{"formula": "Bi3SbO4Br4", "case": "2D sheet", "xc": "PET-OMat-S (machine-learned potential)", "remark": "doubtful: the cell and its end members may not have kept one structure", "enthalpy of mixing from the two-dimensional end members BiOBr and SbOBr of the same structure type [meV per atom]": -6.085}